DFT results

## Zr2HfS5Te in P1, #1, P1 ordered phase, 44% dissimilar pairs
r2SCAN+D3(BJ) results
average volume per atom: 24.5 Å³ per atom